Computed values

With r2SCAN, we obtain for triclinic PdNd4O7 [P-1] a density of states effective mass for electrons of 3.2 m₀, an effective conduction band density of states (300 K) of 1.4e+20 cm^-3, an energy separation to the next conduction band of 1.70 eV, a hole effective mass m_p* of 12 m₀, a valence-band density-of-states effective mass of 8.9 m₀ and an effective density of states at the valence band edge at room temperature of 6.6e+20 cm^-3.
With r2SCAN, we obtain for monoclinic Ag2Na3SbO6 [C2/m] a hole mass 2° off the a-axis of 4.0 m₀, a m_h* along b of 4.8 m₀ and a hole effective mass at 2° from the normal to the ab plane of 48 m₀.
With r2SCAN, we obtain for tetragonal CoK2FrO2 [I4/mmm] a magnitude of m_s(Co) with SOC of 1.68 μ_B and a magnitude of m_s(O) with SOC of 0.16 μ_B.
With r2SCAN, we obtain for monoclinic Sn2Pt3Ge2 [C2/m] a worst-axis ρ_0λ of 20.6 ×10⁻¹⁶ Ω m².
Calculations on hexagonal Al5GaSr3Ba2 [P-6m2] with r2SCAN yield a bulk modulus of elasticity of 33.2 GPa.
Calculations on YSc2AuN [P4/mmm] with r2SCAN yield an imaginary dielectric function ε_2 (interband only) at 3 eV of 8.7 and an imaginary dielectric function ε_2 (interband only) at 5 eV of 7.1.
With r2SCAN, we obtain for orthorhombic Hf7Sc [Immm] a Sc 3d orbital occupancy per atom of 1.7, an E_F-referenced center of mass of the occupied Sc 3d partial DOS of -1.15 eV, a Hf 5d orbital occupancy per atom of 3.1 and an E_F-referenced center of mass of the occupied Hf 5d partial DOS of -1.63 eV.
With r2SCAN+rVV10, we obtain for TlPuSiS4 [P-1] a net magnetization of 0.71 μB per atom.
With r2SCAN, we obtain for rhombohedral Al7Mg2Ba3 [R-3m] a D(E_F) of 0.43 per eV per atom.
With r2SCAN, we obtain for Hf2FeGa [P4/mmm] a worst-axis ρ_0λ of 44.4 ×10⁻¹⁶ Ω m².
Calculations on triclinic C11H6AgNO4 [P-1] with r2SCAN+rVV10 shifted to the HSE06 gap yield a long-wavelength index of refraction of 1.93, a high-frequency relative permittivity of 3.73, a n(589 nm) of 2.02, an optical anisotropy Δn in the long-wavelength limit of 0.505, a 589 nm birefringence of 0.609 and an Abbe number of 14.
Calculations on Na2NiZr(P2O7)2 [P1] with r2SCAN+U shifted to the HSE06 gap yield a long-wavelength index of refraction of 1.66, a high-frequency relative permittivity of 2.76, a n(589 nm) of 1.68, an optical anisotropy Δn in the long-wavelength limit of 0.033, a 589 nm birefringence of 0.036 and an Abbe number of 57.